DFT results

1. trigonal La₂Au₆Tl (space group P-3m1), same cell size and shape as La₂Au₆Al: r2SCAN D(E) averaged from about 0.2 eV below to about 0.2 eV above EF 0.417 states/eV per atom, shear modulus (VRH average) 20.92 GPa, Hill-averaged Young's modulus 59.39 GPa, C11 139.1 GPa, C12 102.4 GPa, C13 116.7 GPa
2. tetragonal Mn₃PtPd₂ (space group P4/mmm): LDA (remark: not the ground state) net magnetization 2.16 μB/atom
3. orthorhombic BeSiN₂, (010)-plane biaxial strain: -0.5%: r2SCAN electron effective mass m* 0.47 m₀
4. triclinic C₇H₇ClO₄ (space group P-1): SevenNet-0+D3(BJ) (machine-learned potential) E_f -0.60 eV/atom
5. Zr2V6SiGe3 (space group C2): MACE-MPA-0 (machine-learned potential) cell volume per atom 15.5 Å^3/atom
6. orthorhombic Al₄B₃P₇ (space group Imm2): TASK computed min. direct gap 1.500 eV
7. tetragonal Hf₂Ir₂CoNiAl₂ (space group P-4m2), uniaxial strain ∥ [100]: -1%: PBEsol cell volume per atom 14.5 Å^3/atom
8. cubic Cr₆WSi (space group Pm-3): HSEsol (remark: without LO-TO splitting) highest phonon wavenumber at q = 0 (without LO–TO splitting) 396 cm-1
9. monoclinic Ru₃Ni₂Co₂ (space group C2/m): MACE-MPA-0 (machine-learned potential) E_f 0.15 eV/atom
10. orthorhombic ZrV₂C₂ (space group Immm): r²SCAN+rVV10 D(E) averaged from about 0.2 eV below to about 0.2 eV above EF 0.366 states/eV per atom
11. monoclinic InGaAl₄Se₆ (space group Cm), +1.12% shear, axes [010] and [001]: BLYP+D3 electron effective mass m* 0.33 m₀
12. IrCuAl2 (space group Cmme), at 6 GPa: HSE06 computed energy band gap 0.00 eV